First-principles data

Q: What does DFT (LDA) give for an α-In2Se3-type monolayer of AlGaSeTe2 (Te-Al-Se-Ga-Te from the bottom) (the polar form is the one with its fourfold metal below, in a form that is polar, but stacked as AbBaC, on the polar form's lattice) (remark: not checked against measurements; the gap closes away from the polar form, so it's sensitive to the k-mesh; the polar form is unstable)?
A: The total energy minus that of the polar structure is 13.73 meV per 5-atom cell.

Task: estimate the ωB97M-V/SMD//B3LYP-D4 result for Ge-Ge scission by HF<sub>2</sub>⁻(aq) (Ge model cluster: Ge(OH)F<sub>2</sub>-GeH<sub>3</sub>) (3 further explicit waters, etchant at 1 mol/L, associative path) (remark: this method missed its lab check; the change with temperature is unreliable; B3LYP-D4 and ωB97M-V disagree, so the saddle may be misplaced; ωB97M-V's barriers for Ge and SiGe are far above those from measured etch rates).
Answer: Δ‡G at 80 °C (greatest increase from the reactants or any preceding local minimum) 145.9 kJ mol⁻¹ and decadic logarithm of the Eyring–Polanyi rate per bond in s⁻¹ at 80 °C with etchant at 1 mol dm⁻³ -8.7

Task: estimate the DFT-r2SCAN result for a defect pair of P replacing Si and a C antisite on the Si site in 4H-SiC (on the quasi-cubic site of Si and the quasi-cubic site of Si, net spin 1 μB at charge 0 and 0 μB at charge -1) (remark: one charge is never the lowest (negative U); such barriers missed their lab check, and real ones can be far lower).
Answer: classical thermal barrier for electron capture from the 1D configuration-coordinate model, starting charge state 0 0.14 eV, Marcus barrier for electron capture in charge state 0 0.14 eV and hole capture barrier from Marcus theory (initial charge state -1) 1.53 eV

Task: estimate the RPBE//rev-vdW-DF2 result for the reaction Ti(N(CH3)2)2Cl2* → Ti(CH3NCH2)(N(CH3)2)Cl2* + H* on Si-terminated C54-TiSi2(111) precovered with 17.6 Ti per nm² (1.36 nm² cell) (remark: the program warned about an electronic state; an adsorbed state may be short-lived; it may split as it lands).
Answer: transition-state energy relative to the adsorbed reactant 0.73 eV

Q: What does r2SCAN ΔSCF on r2SCAN+rVV10 geometries give for an F atom (bonded to C, and to Al of the surface) of intact adsorbed octafluorocyclobutane on clean AlN(10-10) (coverage 1.08 per nm²) (remark: its lab check passed, but had no case like this; less sure, as electrons probably drifted into a level that the hole pulls down)?
A: The F 1s binding energy (referenced to the vacuum level of the adsorbate-free surface, calibrated to one measured line) is 694.40 eV.

Q: What does rev-vdW-DF2 with HSE06 band edges give for Bi replacing Hf in 1T-HfS<sub>2</sub> [P-3m1, no. 164] (with the pure elements as reservoirs) (remark: not checked against measurements)?
A: The E<sub>form</sub> (E<sub>F</sub> at midgap) is 4.32 eV and the equilibrium charge state for a mid-gap Fermi level is -1 e.

Q: What does DFT-r2SCAN give for Rh on Hf's site in HfZrO4 [P21] (an ordered alloy)?
A: The nearest-neighbor Rh-O distance (charge state -2) is 2.07 Å, the distance of the Rh atom from the lattice site, charge -2 is 0.34 Å, the nearest-neighbor Rh-O distance (charge state -3) is 2.00 Å, the distance of the Rh atom from the lattice site, charge -3 is 0.95 Å, the nearest-neighbor Rh-O distance (charge state -5) is 2.05 Å and the distance of the Rh atom from the lattice site, charge -5 is 1.28 Å.

Task: estimate the DFT-r2SCAN result for Hf at an W site in a-Ru<sub>46</sub>W<sub>28</sub>N<sub>26</sub> (mean over sites) (remark: not checked against measurements; a learned potential made the glass; only 2 sites gave a value).
Answer: substitutional defect formation energy (bulk Hf and bulk W reservoirs) -2.03 eV

Task: estimate the r2SCAN on HSE06 geometries result for K replacing Ga in wurtzite GaN [P6<sub>3</sub>mc, no. 186] (charge -1, spin 1/2, about Cs symmetry, nucleus: Ga with 4 N at 1.93 to 1.96 Å, 1.96 Å from the atom with the most spin) (remark: the isotropic part lacks core polarization; in a test radical the isotropic part was over 25% off the all-electron value).
Answer: A<sub>iso</sub>(⁶⁹Ga) -79.2 MHz and ⁶⁹Ga anisotropic hyperfine parameter b (A∥ = a + 2b) -2.85 MHz

Task: estimate the rev-vdW-DF2 on r2SCAN+rVV10 geometries result for the reaction Nb-O + CH3OH → Nb-OCH3 + H-O of one molecule with one Nb-O bond in Nb<sub>2</sub>O<sub>5</sub> with an amorphous structure (at one 1.83 Å bond picked as typical, with the attacked Nb bonded to 5 O, and the leaving O to 2 Nb at an angle of 136° to the bond) (remark: not checked against measurements; a learned potential made the glass; other bonds change too; the search is unsure in glasses with a metal; includes a lasting rearrangement of the glass).
Answer: encounter complex energy relative to the infinitely separated molecule and glass -0.29 eV

Task: estimate the DD-r2SCAN result for Te replacing P in 3C-GaP (in its lowest form at each charge) (remark: not checked against measurements).
Answer: elastic dipole P at charge +1, Fermi level at the valence band maximum, with P<sub>ij</sub> = P δ<sub>ij</sub> (positive for expansion of the host) 9.2 eV

Q: What does HISS give for an interstitial H atom near the interface of an Al<sub>2</sub>O<sub>3</sub> layer on Ge(001) (0.7 Å into the amorphous Al2O3 from interface 1, the upper (001) face of Ge against Al2O3, bonded to 1 O at charge +1, bonded to 1 O at charge -1, Fermi level at the VBM of Ge, against H2 molecules) (remark: one site in one model; includes a wider rearrangement of the stack; the H stays a proton, with its electrons on the stack's own atoms; its depth differs with its charge; not checked against measurements)?
A: The defect formation energy in charge state -1 is -0.92 eV.

Q: What does PBEsol ΔSCF on r2SCAN+rVV10 geometries give for a C atom (bonded to 3 H and S) of intact adsorbed MeSH on hydroxylated monoclinic ZrO<sub>2</sub> (-111) facet with 4.5 μ-OH groups per nm² (coverage 0.75 per nm²) (remark: not checked against measurements; at best metastable, as a reacted form is lower)?
A: The core-level C 1s binding-energy shift (relative to C bonded to 3 H and S in gaseous MeSH) is -1.15 eV.

Task: estimate the r2SCAN with semicore states result for an O atom (bonded to 1 Ga and 3 Zn at 1.83 to 2.31 Å) in a-Ga-Zn-O (cation ratio Ga:Zn = 1:1) (defect-free, quenched sample 3) (remark: such values missed their lab check; a learned potential made the glass).
Answer: ¹⁷O quadrupolar coupling constant C_Q -3.70 MHz

Task: estimate the DFT-HSE06 result for an N dangling bond (backed by two Si) with added F near the interface of Si3N4 on the polar faces of Al0.25Ga0.75N (3.3 Å into the amorphous Si3N4 from interface 1, the metal face, (0001), of Al0.25Ga0.75N against Si3N4) (remark: one site in one model; the site was built around H, so may be tight; a lower structure may be missing; a nearby site is lower; a lower state of another sort isn't counted; not checked against measurements).
Answer: energy required to remove the F atom to a free neutral atom at fixed defect charge 0 2.41 eV and binding energy (BE) relative to gas-phase atomic F (E<sub>F</sub> − E<sub>VBM</sub> = 0 in Al<sub>0.25</sub>Ga<sub>0.75</sub>N, positive means bound) 2.13 eV

Task: estimate the harmonic transition-state theory on r2SCAN+rVV10//rev-vdW-DF2 result for the reaction MoH2Cp2* + H* → MoHCp2* + H2* on Mo/N-terminated β-Mo2N(001) (remark: the same calculation in rev-vdW-DF2 missed its lab check on barriers; an adsorbate's ring lies on the surface, and has nearly left its metal; only an estimate, as no saddle converged).
Answer: log₁₀(k<sub>1</sub>/s⁻¹), forward step, per site with θ = 1 for each adsorbed reactant, T = 200 °C -13.7, log₁₀(k<sub>1</sub>/s⁻¹), forward step, per site with θ = 1 for each adsorbed reactant, T = 300 °C -9.0, log₁₀(k<sub>1</sub>/s⁻¹), forward step, per site with θ = 1 for each adsorbed reactant, T = 400 °C -5.7 and log10 k<sub>b</sub> (s⁻¹ per site, unit coverages) at 300 °C -3.9